Σ93 (825)[11-2] symmetric tilt grain boundary in fcc Rh by DFT (r2SCAN) (remark: this method missed its lab check) => grain boundary energy per unit area 1.564 J m⁻², excess volume per area, ΔV/A 0.32 Å
β-silicon nitride, osmium dopant on a silicon site (Os_Si), net spin 1 μB at charge -5 and 0 μB at charge -6 by hybrid DFT (HSE06) (remark: an unsure charge correction; such values missed their lab check) => relaxation energy in charge state -5, from the equilibrium geometry of charge state -6 0.64 eV, S_HR in charge state -5, from the geometry of charge state -6 11, energy of the effective phonon mode at charge -5, 1D configuration coordinate for the -5/-6 transition 46 meV, relaxation energy in charge state -6, from the equilibrium geometry of charge state -5 0.65 eV, S_HR in charge state -6, from the geometry of charge state -5 11, energy of the effective phonon mode at charge -6, 1D configuration coordinate for the -5/-6 transition 47 meV
MgHg (Pm-3m) by PBEsol + Boltzmann transport with electron-phonon scattering (remark: the same calculation in r2SCAN missed its lab check on Hall coefficients for a constant mean free path; may not be converged; the functionals disagree on the Hall coefficient's sign; the phonons aren't converged) => ordinary Hall coefficient R_0 in the weak-field limit at 295 K (negative for electron-like carriers) 0.056 ×10⁻¹⁰ m³/C, phonon-limited μ_H(295 K) 0.92 cm²/Vs
Ge-Ge bond cleavage by F⁻ in the germanium cluster model Ge(GeH₃)₃-GeH₃ in water, 3 further explicit waters, etchant at 1 mol/L, direct path with no adduct by LC-ωPBE-D3(BJ)/SMD//B3LYP-D4 (remark: this method missed its lab check) => complexation free energy at 25 °C (reactant complex minus separated reactants) 33.6 kJ/mol, Gibbs energy with respect to the infinitely separated reactants of the intermediate with the bond cleaved and a new group attached to the centre at 25 °C 170.2 kJ/mol, Gibbs free energy of TS2 (Ge–O bond formation with H transfer) relative to the separated reactants at 25 °C 185.8 kJ/mol, G(product complex) − G(separated reactants) at 25 °C 91.5 kJ/mol
Mg_Cu substitutional defect at the (101) symmetric [010]-tilt grain boundary in θ-CuAl₂, one solute atom per 0.92 nm² by RPBE (remark: not checked against measurements; a lower structure of the clean boundary exists) => lowest segregation energy, referenced to a substitutional site in bulk CuAl₂ (negative values favour segregation) -0.32 eV
NH₂/H-terminated AlN(10-10) (one NH₂ on each surface Al, one H on each surface N), band of the N-C stretch of CH2 bonded to C and N (mixed with the N-C stretch of CH3 bonded to N; skeletal bend at Hf bonded to five N; one mode per cell) at the reacting site after the step N-H* + Hf(NEtMe)4 → N-Hf(NEtMe)3* + HNEtMe, 0.9 nm² cell by DFT-PBEsol (remark: not checked against measurements; the product may have lower forms) => out-of-plane IR intensity per cell 7.1 km/mol
reaction Al(CH3)(Cp)* → Al(CH3)* + (Cp)* on Al-terminated Al3Ti(110) by RPBE//rev-vdW-DF2 (remark: this method puts whole depositions too far uphill) => reaction energy with each species adsorbed separately -0.22 eV
threefold-coordinated Si with back bonds to one Ge, one O and one Si near the interface of HfO₂/SiO₂ on Si-strained Si₀.₇₅Ge₀.₂₅(001), 0.6 Å into the Si0.75Ge0.25 from interface 1, the upper (001) face of Si0.75Ge0.25 against SiO2, total charge +1, reaction: Si-H + H on an anion → bare Si + H2 by r²SCAN + transition-state theory with a kT/h prefactor (remark: one path at one site in one model; the same calculation in HSE06 missed its lab check) => log10 of the ZPE-corrected reverse rate constant in s⁻¹ at 125 °C 8.4, log10 of the ZPE-corrected reverse rate constant in s⁻¹ at 400 °C 10.5
YAG (yttrium aluminum garnet), magnesium dopant on an yttrium site (Mg_Y) by hybrid DFT (HSE06) (remark: a charge may not be stable; not checked against measurements) => zero-phonon transition energy for electron capture by the q = 0 defect 5.31 eV, Franck–Condon relaxation energy on electron trapping by the 0 charge state 1.34 eV, average phonon energy for electron capture in charge state 0 70 meV, Huang–Rhys factor S (lower bound, electron capture, q = 0) 19.0, classical electron capture barrier for charge state 0 2.93 eV, peak emission energy E_em for electron capture at charge 0 (if radiative) 3.97 eV
gaseous TiCl2(NH3), name: amminedichlorotitanium by ωB97M-V without VV10//ωB97X-D3(BJ) (remark: not checked against measurements) => α_iso (static, electronic) 11.4 Å^3
the gas-phase dissociation pyrrolidine → NC4H8 + H by PBE0-D3(BJ)//ωB97X-D3(BJ) (remark: not checked against measurements) => BDE at 0 K 3.67 eV
the gas-phase dissociative ionization e⁻ + TaCl(OEt) → Ta(OEt)⁺ + Cl + 2 e⁻ by B2GP-PLYP-D3(BJ)//ωB97X-D3(BJ) (remark: not checked against measurements; a ground state's spin is unsure) => thermochemical threshold E_th(0 K) 11.83 eV